Computed values

Formula & System & Functional & Remark & Wall energy [mJ/m²] & Barrier for the whole wall to move one step (with oxygen staying in its cation tetrahedron) [mJ/m²] \\
\hline
180° ferroelectric domain wall parallel to (010) in the polar orthorhombic (Pca2_1) phase of HfO2 & with the tetragonal pattern reversed and the polar layers shifted by half a cell, strained across the polar axis by 0% along a and -1.5% along b & PBEsol & not checked against measurements; a lower form on the path isn't counted & 318 & 558.2 \\